formula; symmetry; system; theory; remark; result
Ac2CoCuO6; C2/m, #12; -; DFT-r2SCAN; doubtful; "density of states N(E) averaged over approximately EF ± 0.4 eV 0.178 states/eV per atom; spin polarisation near the Fermi level -24.39 %; largest local spin magnetic moment μ_spin 2.610 μB"
GaAl4AsSb4; R3m, #160; (11-20) surface plane, t_film = 8.6 Å; vdW-DF3-opt2; -; theoretical lowest direct band-gap energy E_dir 1.051 eV
Sc3Se2S; Immm, #71; (100) surface plane, t_film = 5.6 Å; DFT (LDA); -; density of states N(E) averaged over approximately EF ± 0.2 eV 0.642 states/eV per atom
SrIr2Ge2; I4/mmm, #139; Ag_Ir center, site fraction 1/10; DFT-PBEsol; -; substitution energy E_sub 1.50 eV
BiAs3S6; P21/m; Sb substituting for S (site 1 of 6), 1 in 24; PET-OMat-S+D3(BJ) (machine-learned potential); -; substitution energy E_sub 0.92 eV
dittmarite-type KH2CoPO5; -; neutral P_Co center, 40-atom host supercell; PBEsol+U; -; theoretical HOMO-LUMO energy gap ΔEHL 0.261 eV
NpPd2Si2; I4/mmm; (100) surface, 4.0 Å film; PBEsol+SOC; not the ground state; magnetization M 0.74 Bohr magnetons per atom
AuBi; P6_3/mmc, #194; -; DFT-PBEsol; -; average volume per atom 25.0 Å3/atom
Gd3CuO6; P-1; (110) surface, 8.8 Å film; DFT-PBEsol; -; largest local spin magnetic moment μ_spin 6.835 μB
MgSb2; Cmce, #64; -; revTPSS; doubtful: it includes the strain energy of another functional's geometry; formation energy per atom -0.16 eV per atom
Cd3S2Se; Fdd2, #43; Cl_Se center, site fraction 1/4; PBEsol+D3(BJ); doubtful: it includes the strain energy of another functional's geometry; substitution energy E_sub 0.36 eV
CuNiAl3; Cmcm, #63; -; HISS; doubtful: it relaxed to a cell whose proportions differ from the given one's by over 8%; average volume per atom 13.1 Å3/atom
LaRuIrAsP; C222_1, #20; -; DFT-HSE06; -; theoretical band gap Eg 0.00 eV
Si6C5Ge; Pm, #6; neutral Va_C center (site 3 of 5), relative to the pure elements, supercell of 24 atoms; DFT-PBEsol; -; E_f 2.98 eV
AlSiO3; P-31m; -; DFT-HSE06; -; average volume per atom 10.7 Å3/atom
TiIrSi; P31m; neutral Ti-on-Ir antisite, 27-atom cell, from the pure elements; DFT-PBEsol; -; E_f 0.89 eV